First-principles data

- rhombohedral ordered Sc0.75Al0.25N (R-3m, rhombohedral), +1.5% (10-10) biaxial strain: PBE atomic volume 11 Å³ per atom
- orthorhombic Pb3H5Br (Cmc2_1, orthorhombic), external pressure of 4.5 GPa: MACE-MPA-0 (machine-learned potential) atomic volume 16 Å³ per atom
- rhombohedral ordered Ga1.5Al0.5O3 (R3, rhombohedral): PBE average electron effective mass 0.26 m_e
- ordered W0.5Mo0.5Se2, 2D sheet, uniaxially strained by +2.25% along a shortest lattice vector, transverse dimensions unchanged: PBE reciprocal of the direction-averaged inverse hole effective mass 0.513 m_e, elastic strain energy 5.373 meV atom⁻¹, uniaxial stress (tension positive) 2.357 N/m
- tetragonal ThCu2Si2 (I4/mmm, tetragonal): AM05 electronic density of states near the Fermi level (within about 0.2 eV) 0.280 states/eV per atom
- tetragonal ZrSiTe (P4/nmm, tetragonal): MACE-MPA-0 (machine-learned potential) (remark: without LO-TO splitting) highest optical phonon frequency at Γ 271 1/cm
- Sc2GaBi3 (P-6m2), -0.75% biaxial strain in the (11-20) plane: PBE calculated energy band gap 0.0 eV
- tetragonal AlTaO4 (P-4m2, tetragonal), same cell size and shape as ScTaO4: optB88-vdW calculated energy band gap 2.6 eV
- tetragonal ordered Ba0.5Sr0.5RuO3 (P4/mmm, tetragonal), +2% uniaxial deformation along [110], cell otherwise fixed: PBE mean nearest-neighbour distance 2.168 Å, minimum first-shell coordination distance d_min of O 1.976 Å, longest O–neighbour distance in the first coordination sphere 2.026 Å
- Ag2Cu3NiSn2 (Pm), +3% uniaxial strain along [001], other dimensions held: r2SCAN calculated energy band gap 0.0 eV
- InGaSe2 (P4/mmm): MACE-MPA-0 (machine-learned potential) elastic tensor component C44 17.73 GPa, Hill-averaged Poisson ratio 0.301, speed of sound (longitudinal, polycrystalline) 3.643 km s⁻¹, polycrystalline transverse sound velocity 1.944 km s⁻¹, elastic-constant Debye temperature T_D 224.0 K
- monoclinic ordered Ta0.5Nb0.5N (Pm, monoclinic): PET-OMat-S (machine-learned potential) (remark: without LO-TO splitting) highest optical phonon frequency at Γ 662 1/cm